Q: What does optB88-vdW//r2SCAN+rVV10 give for the reaction Hf(MeCp)2Me2 → C14H19Hf* + H* (by C-H scission; Hf(MeCp)2Me2 = dimethylbis(methylcyclopentadienyl)hafnium) at a full inhibitor layer of aniline (bound by aniline → C6H6N* + ½ H2; 2.0 per nm²) on clean W(110) surface (simulation cell cross-section 1.48 nm²) (remark: not checked against measurements; an unconfirmed saddle)?
A: The transition-state energy referenced to the reactants at infinite separation is 0.00 eV, the ΔE‡ (from the adsorbed state) is 1.17 eV and the inhibitor-induced shift in transition-state energy (inhibited minus uninhibited surface, each at its best site) is 1.66 eV.

Q: What does optB88-vdW//r2SCAN+rVV10 give for the reaction MoOF4 → MoOF3* + F* at a full inhibitor layer of bis(dimethylamino)dimethylsilane (bound by SiMe2(NMe2)2 + H* → SiC4H12N* + C2H7N; 2.1 per nm²) on amorphous SiO2 with 4.1 OH/nm² (simulation cell cross-section 1.45 nm²) (remark: not checked against measurements; from a constrained structure, not a true saddle; one patch of a glass that a learned potential made; the slab has a lower form)?
A: The transition-state energy referenced to the reactants at infinite separation is 0.59 eV, the ΔE‡ (from the adsorbed state) is 1.65 eV and the inhibitor-induced shift in transition-state energy (inhibited minus uninhibited surface, each at its best site) is 0.83 eV.

Q: What does optB88-vdW//r2SCAN+rVV10 give for the reaction [C5H7O2]* + Ru(dmbd)(CO)3 → [C5H7O2]Ru(dmbd)(CO)2* + CO (Ru(dmbd)(CO)3 = tricarbonyl(2,3-dimethylbutadiene)ruthenium) at a full inhibitor layer of acetylacetone (enol) (bound by Hacac → C5H7O2* + ½ H2; 2.5 per nm²), less one molecule per cell, on clean Ru(0001) surface (simulation cell cross-section 1.57 nm²) (remark: not checked against measurements; from a constrained structure, not a true saddle; the products lie above the transition state; the top may be a constrained point on the way into the layer)?
A: The transition-state energy referenced to the reactants at infinite separation is -0.43 eV.

Q: What does ωB97M-V//r2SCAN+rVV10 give for the reaction N-H* + Ru(tmm)(CO)3 → N-Ru(CO)3(tmm·H)* (Ru(tmm)(CO)3 = tricarbonyl(trimethylenemethane)ruthenium) at a full inhibitor layer of trichloro(propyl)silane (bound by Si(nPr)Cl3 + H* → SiC3H7Cl2* + HCl; 2.6 per nm²) on non-crystalline Si3N4 with 4.3 surface NH2 and 4.3 surface NH per square nanometer (simulation cell cross-section 1.16 nm²) (remark: not checked against measurements; a higher saddle may lie on the way; from a constrained structure, not a true saddle; its edge-sharing tetrahedra may be unusually reactive; one patch of a glass that a learned potential made; the slab has a lower form)?
A: The transition-state energy referenced to the reactants at infinite separation is 2.12 eV, the ΔE‡ (from the adsorbed state) is 2.80 eV and the inhibitor-induced shift in transition-state energy (inhibited minus uninhibited surface, each at its best site) is 1.57 eV.

Task: estimate the HSE06-D3(BJ)//r2SCAN+rVV10 result for the reaction O-H* + MoO2Cl2 → O-MoO2Cl* + HCl at a full inhibitor layer of 3-hexyne (bound by hexyne + H* → C6H11*; 2.5 per nm²) on amorphous HfO2 with 6.7 OH per nm² (1.19 nm² cell) (remark: not checked against measurements; an unconfirmed saddle; one patch of a glass that a learned potential made).
Answer: transition-state energy referenced to the reactants at infinite separation 0.25 eV, ΔE‡ (from the adsorbed state) 0.76 eV and inhibitor-induced shift in transition-state energy (inhibited minus uninhibited surface, each at its best site) 1.41 eV

Task: estimate the HSE06-D3(BJ)//r2SCAN+rVV10 result for the reaction O-H* + AlMe2(OiPr) → O-AlMe2* + iPrOH (AlMe2(OiPr) = isopropoxodimethylaluminium) at a full inhibitor layer of bis(dimethylamino)dimethylsilane (bound by SiMe2(NMe2)2 + H* → SiC4H12N* + C2H7N; 1.8 per nm²) on amorphous Al2O3 with 7.2 OH/nm² (simulation cell cross-section 1.11 nm²) (remark: not checked against measurements; one patch of a glass that a learned potential made; the slab has a lower form).
Answer: transition-state energy referenced to the reactants at infinite separation -0.49 eV, ΔE‡ (from the adsorbed state) 1.43 eV, inhibitor-induced shift in transition-state energy (inhibited minus uninhibited surface, each at its best site) 1.92 eV, reaction energy from the separated reactants to the adsorbed products -1.02 eV and reaction energy to the fully separated products, referenced to the separated reactants -0.64 eV

Task: estimate the r2SCAN+rVV10 result for the reaction Ti-O + H2O → Ti-OH + H-O of one molecule with one Ti-O bond in glassy TiSi2O6 (local environment of one typical 1.81 Å bond: 4 O around the attacked Ti, 1 Si and 1 Ti on the leaving O, whose remaining bond makes 155° with that bond) (remark: barely checked against measurements; a learned potential made the glass; probably about 0.2 eV too low, to judge by coupled cluster on molecules; the search is unsure in glasses with a metal; the attacked bond doesn't fully break).
Answer: E(TS) − E(free molecule) − E(empty glass) 0.26 eV